Formula & Symmetry & Case & Functional & Remark & Result \\
\hline
HfCp(NMe2)3 adsorbed on β-Si3N4(0001) with 6.0 OH and 6.0 NH per nm² & - & 0.67 intact molecules per nm² & rev-vdW-DF2//r2SCAN+rVV10 & not checked against measurements; the surface is metastable, as it has a lower form; at best metastable, as a reacted form is lower in r2SCAN+rVV10 & adsorption energy (negative if bound) -0.85 eV \\
(111) face of bare gold & - & ordered monolayer of the carboxylic acid C9H18O2 (R-COOH → RCOO* + ½ H2, R = octyl) & r2SCAN+rVV10 on rev-vdW-DF2 geometries & this kind of calculation missed its lab check; without the herringbone reconstruction & packing density with the lowest energy per molecule (out of 3.92, 4.58 and 5.49) 5.49 molecules/nm² \\
amorphous In-Ga oxide (In:Ga = 1:1) & - & Ga atom (bonded to 5 O at 1.82 to 2.13 Å), defect-free, quenched sample 1 & LAK on r2SCAN geometries & such values missed their lab check; a learned potential made the glass & quadrupole coupling C_Q of ⁷¹Ga 17.3 MHz \\
antipolar orthorhombic (Pbca) ZrO2 with Ba on 3.12% of the cation sites and compensating vacancies on 1.56% of the O sites & - & clamped to the polar phase's (001) plane at -3% biaxial strain, in its own lowest orientation, one quasi-random Zr31BaO63 cell & DFT-LDA & not checked against measurements & shortest edge of the pseudocubic cell 4.867 Å; middle edge of the pseudocubic cell 5.075 Å; longest edge of the pseudocubic cell 5.278 Å \\
gas-phase DEA reaction CrOF₃ + e⁻ → CrF₃⁻ + O & - & - & PBE0-D3(BJ)//ωB97X-D3(BJ) & not checked against measurements & thermochemical threshold energy at 0 K 1.22 eV \\
the gas-phase reaction HfCl2(OH)2 → HfCl2(OH) + OH & - & - & a collision-limit estimate on ωB97M(2)//PBE0-D3(BJ) & not checked against measurements & log10 of an upper bound on the high-pressure rate constant in s⁻¹ (200 °C) -43.3; log10 of an upper bound on the high-pressure rate constant in s⁻¹ (300 °C) -32.7; log10 of an upper bound on the high-pressure rate constant in s⁻¹ (400 °C) -25.3 \\
Mg at the Σ13 (320)[001] STGB in fcc Cu & - & one segregated atom for every 0.69 nm² of boundary & r²SCAN & not checked against measurements & free-surface segregation energy from a substitutional site in bulk Cu (negative if bound) (solute at its most stable site on either fracture surface) -0.92 eV \\
the aqueous cleavage of the Ge-H bond of GeH3-H by water & - & 3 further explicit waters, in pure water, direct path with no adduct & ωB97M-V/SMD//B3LYP-D4 & this method missed its lab check & electronic energy of the reactant complex relative to the separated reactants -12.9 kJ/mol; electronic energy of the transition state relative to the separated reactants (Ge-O forms, Ge-H breaks and 4 H transfers) 155.4 kJ/mol; electronic energy of the product complex relative to the separated reactants 5.9 kJ/mol \\
gaseous PtI2 & - & name: platinum diiodide & r2SCAN-D4//ωB97X-D3(BJ) & the singlet is spin-contaminated, so the true gap is probably about twice this & electronic energy of the singlet relative to the triplet 0.19 eV \\
aqueous conversion of [VF3(OH)(H2O)2] (distorted octahedral, doublet) to [VF3(OH)(H2O)] (trigonal bipyramidal, doublet) & - & any H2O consumed or released counted as liquid water & LC-ωPBE-D3(BJ)/SMD//B3LYP-D4 with no outer waters & not checked against measurements & standard Gibbs energy change at 25 °C 7.9 kJ/mol \\
bare RuAl(110) & - & surface Al atom (bonded to 6 Ru and 3 Al, and to F of the adsorbate; 0.1 Å above the adsorbate-free surface's top heavy atom) beside intact adsorbed TaF5, coverage 1.00 per nm² & PBEsol ΔSCF on r2SCAN+rVV10 geometries & its lab check passed, but had no case like this & core-level Al 2p3/2 binding-energy shift (relative to the substrate's own line) 0.72 eV \\
abstraction reaction WOCl₄ + H → WOCl₃ + HCl in the gas phase & - & - & ωB97M-V//ωB97X-D3(BJ) & this method missed its lab check on activation energies; strong spin-orbit coupling is left out & activation enthalpy at 298 K (from separated reactants, doublet path) 10.5 kJ/mol \\
gas-phase dissociation BMeEt → BEt + CH3 & - & - & r2SCAN-D4//ωB97X-D3(BJ) & not checked against measurements & bond dissociation energy at 0 K 3.48 eV \\
W & Im-3m & Na migration by the vacancy mechanism, on W's site, paired with a vacancy of W & r²SCAN & - & Bader charge of Na (in the lowest state) 0.72 e; magnetic moment of Na (in the lowest state) 0.0 μB; relaxation volume (in the lowest state) -3.4 Å³; shortest Na-W distance (in the lowest state) 2.73 Å \\
the gas-phase dissociative ionization e⁻ + SiMeF2 → SiMeF⁺ + F + 2 e⁻ & - & - & PBE0-D3(BJ)//ωB97X-D3(BJ) & not checked against measurements & thermochemical threshold energy at 0 K 13.85 eV \\
the reaction Al(Me-amd)(CH3)2* → Al(CH3)2* + Me-amd* on Al/Sc-terminated Al3Sc(111) & - & Me-amd: N,N'-dimethylacetamidinate & rev-vdW-DF2 & this method puts whole depositions too far uphill & reaction energy (each species adsorbed separately) -0.27 eV \\